Computed values

Calculations on ScRuPtAl (space group F-43m) with r²SCAN yield a volume of 15.1 Å³ per atom.